DFT results

* magnesium lanthanum cobalt oxide MgLa2CoO6 (R-3, rhombohedral): SOGGA11 DOS near EF (about ±0.2 eV) 0.593 states/eV per atom, spin polarization around the Fermi energy -99.78 %, maximum local spin moment 0.746 μ_B